Simulation summary

r²SCAN gives an O atom (bonded to 2 In, 1 Ga and 1 Zn; 2.94 Å from the defect) at an O vacancy holding two H (charge +2; as one H on metal and a hydroxyl; the missing O was bonded to 2 In and 2 Zn; nearest metals In at 1.9 Å, In at 2.1 Å, Zn at 2.4 Å, Zn at 3.1 Å and Ga at 3.6 Å) in low-density a-InGaZnO<sub>4</sub> model with ρ = 5.53 g·cm⁻³ (remark: such values missed their lab check; a learned potential made the glass; the sign means little, as η is near 1) a ¹⁷O quadrupole coupling constant (C_Q) of 2.75 MHz and an electric-field-gradient (EFG) asymmetry η of 0.99.